* F1 O2 Ru1 in Pnna, for T = 600 K: r²SCAN lattice thermal conductivity 4.6 W/(m K), isotopically pure lattice thermal conductivity 4.7 W/(m K), lattice thermal conductivity in 100 nm grains 3.7 W/(m K), lattice thermal diffusivity 1.6 mm²/s, isochoric heat capacity 2.87 MJ/(m³ K), heat capacity weighted anharmonic linewidth percent of frequency 3.3